Computed values

the aqueous cleavage of the Si-O bond of Si(OH)2-O in the ring Si(OH)2O(SiH2O)2 (a cluster model of strained SiO2) by water (helped by H3PO4) (3 additional explicit water molecules, 1 M etchant, associative mechanism) was studied in r2SCAN-D4/SMD//B3LYP-D4 (remark: this method missed its lab check; in ωB97M-V/SMD it lies below a neighboring minimum, so is no barrier from that side), where its Gibbs energy ΔG of transition state 2 (transfer of hydrogen) relative to the infinitely separated reactants at 25 °C equals 49.6 kJ/mol.

gaseous Mo(NtBu)(NMe2)2 (name: (tert-butylimido)bis(dimethylamido)molybdenum) was studied in PBE0-D3(BJ)//ωB97X-D3(BJ) (remark: not checked against measurements), where its anion vertical detachment energy equals 0.55 eV.